Simulation summary

Formula, Space group, Method, Result
monoclinic silver thiophosphate, C2, r2SCAN+rVV10, net magnetization 0.0 Bohr magnetons per atom
rhombohedral Ga2 Li1 Sb1 Sn1, R3m, r2SCAN+rVV10, mean atomic volume 24 Å³/atom